Calculated properties

crystal	space group	theory	calculated band-gap energy [eV]
Zr2PdH2	I4/mmm	HSE06	0.00
Ti2NbAl5	Pmm2, #25	WC	0.00